{"compound": "GeSiTi", "space_group": "No. 43", "system": "(010) facet", "method": "r2SCAN", "E_surf [J m⁻²]": 1.85}
{"compound": "NaLa7Ta7IO32", "space_group": "P1", "system": "(010) surface", "method": "r2SCAN", "remark": "may be polar", "E_surf [J m⁻²]": 1.20}
{"compound": "CSi3V2Zr3", "space_group": "No. 193", "system": "(10-10) facet", "method": "r2SCAN", "E_surf [J m⁻²]": 2.00}
{"compound": "La3Mg3Ni2Zn", "space_group": "No. 189", "system": "(20-21) facet, treated as non-magnetic", "method": "r2SCAN", "E_surf [J m⁻²]": 0.92}
{"compound": "Ba11Bi4Te5", "space_group": "Cc", "system": "(110) surface", "method": "r2SCAN+rVV10", "E_surf [J m⁻²]": 0.52}
{"compound": "lutetium molybdate", "space_group": "No. 113", "system": "(201) facet", "method": "r2SCAN", "E_surf [J m⁻²]": 0.50}
{"compound": "KVO3", "space_group": "Pbcm", "system": "(010) surface", "method": "r2SCAN+U+rVV10", "E_surf [J m⁻²]": 0.44}
{"compound": "TaCoNi2", "space_group": "Cmcm", "system": "(010) surface", "method": "r2SCAN", "E_surf [J m⁻²]": 2.48}
{"compound": "Zn2Be3Si5N10", "space_group": "I-4", "system": "(100) surface", "method": "r2SCAN", "E_surf [J m⁻²]": 3.34}
{"compound": "SrPtAl4", "space_group": "Pmma", "system": "(101) surface", "method": "r2SCAN", "E_surf [J m⁻²]": 1.07}
{"compound": "Ag3Al5S9", "space_group": "No. 9", "system": "(001) facet", "method": "r2SCAN+rVV10", "E_surf [J m⁻²]": 0.67}
{"compound": "Ge7HfO16", "space_group": "No. 3", "system": "(111) facet", "method": "r2SCAN", "E_surf [J m⁻²]": 0.93}
{"compound": "Ca3MoO6", "space_group": "No. 148", "system": "(21-34) facet", "method": "r2SCAN", "E_surf [J m⁻²]": 0.95}
{"compound": "Lu2Sc3O7", "space_group": "C2/m", "system": "(101) surface", "method": "PBEsol", "E_surf [J m⁻²]": 1.31}
{"compound": "CoRu3Si4", "space_group": "No. 229", "system": "(321) facet", "method": "r2SCAN", "E_surf [J m⁻²]": 1.57}
{"compound": "Li6TlSn8Br24", "space_group": "C2", "system": "(110) surface", "method": "r2SCAN", "E_surf [J m⁻²]": 0.08}